Calculated properties

monoclinic HfO2 (space group P21/c), As on O's site, on the O site with 3 Hf neighbours at a mean 2.08 Å, net spin 0 μB at charge +5 and 1 μB at charge +4, in a metastable form at charge +4 by HISS (remark: it has rearranged away from the named sites; one charge is never the lowest (negative U); such values missed their lab check) -> emission width at 0 K (electron capture at charge +5) 0.42 eV